Calculated properties

| compound | symmetry | theory | remark | result |
|---|---|---|---|---|
| Ga2Ge2Te7 | C2/m | r2SCAN-L | doubtful: it includes the strain energy of another functional's geometry | formation enthalpy 0.05 eV per atom |
| tetragonal Pd8Li | I4/mmm | GFN1-xTB (tight binding) | - | average volume per atom 15.4 A^3/atom |